First-principles data

## Ag2CdSiTe4 [I-42m]
r2SCAN with spin-orbit coupling results
split-off energy of the valence edge in r2SCAN: 0.619 eV
spin splitting at the valence edge in r2SCAN: 0.000 meV
linear coefficient of the valence edge's spin splitting in r2SCAN: 0.23 eV Å
share of Rashba's pattern in the valence edge's spins in r2SCAN: 0.00 %
spin splitting at the conduction edge in r2SCAN: 0.000 meV

## ZnAlSbTe [R3m, No. 160]
r2SCAN with spin-orbit coupling results
split-off energy of the valence edge in r2SCAN: 0.692 eV
spin splitting at the valence edge in r2SCAN: 0.000 meV
linear coefficient of the valence edge's spin splitting in r2SCAN: 0.01 eV Å
share of Rashba's pattern in the valence edge's spins in r2SCAN: 0.00 %
spin splitting at the conduction edge in r2SCAN: 0.000 meV

## Cu2BeSnTe4 [I-4]
r2SCAN with spin-orbit coupling results
split-off energy of the valence edge in r2SCAN: 0.527 eV
spin splitting at the valence edge in r2SCAN: 0.000 meV
linear coefficient of the valence edge's spin splitting in r2SCAN: 0.03 eV Å
share of Rashba's pattern in the valence edge's spins in r2SCAN: 0.00 %
spin splitting at the conduction edge in r2SCAN: 12 meV

## zinc-blende BePo [F-43m]
r2SCAN with spin-orbit coupling results
split-off energy of the valence edge in r2SCAN: 2.873 eV
spin splitting at the valence edge in r2SCAN: 0.000 meV
spin splitting at the conduction edge in r2SCAN: 0.000 meV
linear coefficient of the conduction edge's spin splitting in r2SCAN: 0.02 eV Å
share of Rashba's pattern in the conduction edge's spins in r2SCAN: 0.00 %

## defect chalcopyrite zinc gallium telluride [I4̄, No. 82]
r2SCAN with spin-orbit coupling results
split-off energy of the valence edge in r2SCAN: 0.844 eV
spin splitting at the valence edge in r2SCAN: 0.000 meV
linear coefficient of the valence edge's spin splitting in r2SCAN: 0.11 eV Å
share of Rashba's pattern in the valence edge's spins in r2SCAN: 0.00 %
spin splitting at the conduction edge in r2SCAN: 19 meV

## ZnTe [F-43m]
r2SCAN with spin-orbit coupling results
split-off energy of the valence edge in r2SCAN: 0.866 eV
spin splitting at the valence edge in r2SCAN: 0.000 meV
spin splitting at the conduction edge in r2SCAN: 0.000 meV
linear coefficient of the conduction edge's spin splitting in r2SCAN: 0.00 eV Å
share of Rashba's pattern in the conduction edge's spins in r2SCAN: 0.00 %

## chalcopyrite BeSnAs₂ [I4̄2d, No. 122]
r2SCAN with spin-orbit coupling results
split-off energy of the valence edge in r2SCAN: 0.329 eV
spin splitting at the valence edge in r2SCAN: 0.000 meV
linear coefficient of the valence edge's spin splitting in r2SCAN: 0.10 eV Å
share of Rashba's pattern in the valence edge's spins in r2SCAN: 0.00 %
spin splitting at the conduction edge in r2SCAN: 0.000 meV